Calculated properties

Formula & Space group & Case & Functional & DOS near E$_{F}$ (about ±0.4 eV) [states/eV per atom] \\
\hline
Cu3AsS4 & I-42m & Se substituting for As, 1 in 4 & DFT-PBEsol & 0.334 \\